Calculated properties

rev-vdW-DF2//r2SCAN+rVV10 run on SiH4 on Si(111) terminated by one F atom per surface Si atom, adsorbed without dissociation, 0.87/nm² (remark: not checked against measurements; an idealized termination) finished: binding energy to the surface (negative if bound) = -0.13 eV
HSE06 at r2SCAN's lattice run on monoclinic HfO2 (P2_1/c, monoclinic), Be_Hf, charge -2, C1 symmetry, local vibrational mode: the 2nd highest of 2 (remark: its lab check passed, but had no case like this; may lie within the host's longitudinal optical band) finished: ω_harm = 879 cm⁻¹
r2SCAN+rVV10 run on hydrogenated amorphous silicon nitride (SiN:H) with 20% H (modelled as Si44N62H26), one H2 molecule, at one cell's lowest site, centred 2.02 Å from the nearest atom of the undisturbed glass, closest contact H to H 2.01 Å (remark: not checked against measurements; the glass is a bond-switching model) finished: ΔE_sol (free gas → dissolved state, negative if exothermic) = -0.05 eV, zero-point vibrational energy (ZPVE) correction to the solution energy = 0.12 eV
LAK on r2SCAN geometries run on amorphous In-Ga oxide (In:Ga = 1:1), O atom (bonded to 3 In and 1 Ga; 3.44 Å from the defect) at interstitial H (charge -1; as a hydroxyl; nearest metals In at 2.4 Å, In at 2.5 Å, Ga at 2.8 Å, In at 2.9 Å and In at 3.0 Å) (remark: such values missed their lab check; a learned potential made the glass; it may ionize in a larger cell; metals trap two of the electrons, and in HSE06 such forms are almost never as stable as charge +1; includes a lasting rearrangement of the glass) finished: ¹⁷O quadrupole coupling constant (C_Q) = 2.05 MHz
LAK on r2SCAN geometries run on non-crystalline In–Ga–Zn oxide with [In]:[Ga]:[Zn] = 1:1:2, O atom (neighbours Zn at 2.03 Å (which has 3 O), In at 2.11 Å (4 O), In at 2.19 Å (6 O), In at 2.25 Å (6 O); 2.56 Å from the defect) at interstitial H (charge -1; as H on metal; nearest metals Zn at 1.7 Å, In at 2.0 Å, Zn at 2.5 Å, Ga at 3.1 Å and Zn at 3.1 Å) (remark: such values missed their lab check; a learned potential made the glass; usually not the lowest form at this charge) finished: ¹⁷O quadrupole coupling constant (C_Q) = 1.64 MHz, quadrupolar asymmetry parameter η_Q = 0.40
HISS run on HfZrO4 (Pc, monoclinic), W_Hf, net spin moment: 1 μB for charge +1, 2 μB for charge 0 (remark: the host also self-traps holes; such values missed their lab check) finished: vertical emission energy for radiative capture of a hole by the defect in charge state 0 = 2.86 eV, vertical photoionization energy for hole emission from charge state +1 = 4.91 eV
r2SCAN run on Al (Fm-3m, cubic), interstitial-interstitial H–O complex, 108-site cell, pair separation 3.43 Å, no common host neighbours, H with 4 and O with 4 Al neighbours finished: excess relaxation volume of the pair over the two separated defects combined = 0.0 Å3, largest shift in position of any host atom = 0.15 Å, partial charge on hydrogen from Bader analysis = -1.16 e, minimum H-Al distance = 1.84 Å, partial charge on oxygen from Bader analysis = -1.86 e, minimum O-Al distance = 1.87 Å
r2SCAN+rVV10 run on clean GaN(10-10) surface, etch step *NH2 + *NH → *N + NH3(g) (NH3 forming from NH2 and a neighbouring NH; once the site has reacted with 3 HF), periodic slab with a lateral area of 0.99 nm² (remark: not checked against measurements; a better way to the gas may need less) finished: energy required to desorb the volatile reaction product = 2.00 eV